{"formula": "indium hafnium iodide (In₃HfI₇)", "sg": "Cm", "xc": "r²SCAN+rVV10", "heat of formation [eV per atom]": -0.70}
{"formula": "Sc₆P₂Se₃S", "sg": "C2/m", "xc": "r²SCAN", "heat of formation [eV per atom]": -1.90}
{"formula": "iron palladium antimonide (FePd₆Sb)", "sg": "P4/mmm", "xc": "r²SCAN", "heat of formation [eV per atom]": -0.26}
{"formula": "lanthanum yttrium selenide (La₄YSe₅)", "sg": "I4/mmm", "xc": "r²SCAN+rVV10", "heat of formation [eV per atom]": -2.21}
{"formula": "gold selenide (AuSe₃)", "sg": "Pnma", "xc": "r²SCAN+rVV10", "heat of formation [eV per atom]": 0.08}
{"formula": "Y₈Ge₅S", "sg": "I-4", "xc": "r²SCAN", "heat of formation [eV per atom]": -1.12}
{"formula": "MgHfPd2Cu2Al2", "sg": "P-4m2", "xc": "r²SCAN", "heat of formation [eV per atom]": -0.53}
{"formula": "Ca3Ga3TaSi2O14", "sg": "P321", "xc": "r²SCAN", "heat of formation [eV per atom]": -2.91}
{"formula": "Ca2Pt2ZnAl", "sg": "Ibam", "xc": "r²SCAN", "heat of formation [eV per atom]": -0.92}
{"formula": "intermetallic CaCu₈In₃", "sg": "R3m", "xc": "r²SCAN", "heat of formation [eV per atom]": -0.10}
{"formula": "Li₂PrTbO₂Se₂", "sg": "P4mm", "xc": "r²SCAN", "heat of formation [eV per atom]": -2.62}
{"formula": "intermetallic La₂Cu₂Ga₃", "sg": "C2/m", "xc": "r²SCAN", "heat of formation [eV per atom]": -0.46}